Task: estimate the PBE result for MoZrN2 [Pnnm].
Answer: mean atomic volume 11.2 Å3/atom

Q: What does MACE-MPA-0 (machine-learned potential) give for Sc2InGaAl2N6 [C2] (P = 8 GPa)?
A: The mean atomic volume is 10.1 Å3/atom.